- AuPdAgF6 (No. 102): r2SCAN number of 2p electrons per fluorine atom in filled states 5.6, band center ε_2p − E_VBM of occupied F states -4.54 eV
- NaSr3FeO6 (R-3c): r2SCAN+U shifted to the HSE06 gap zero-frequency electronic refractive index 2.20, clamped-ion dielectric permittivity ε(∞) 4.82, refractive index at a wavelength of 589 nm 2.41, zero-frequency electronic birefringence Δn(0) 0.014, birefringence at 589 nm 0.009, direct absorption edge (α = 1 μm⁻¹) 2.74 eV